Hf3Ti3Ru8Sn2 in Pm-3m
functional: r2SCAN+rVV10
modulus of rigidity: 117 GPa
Young's modulus E: 300 GPa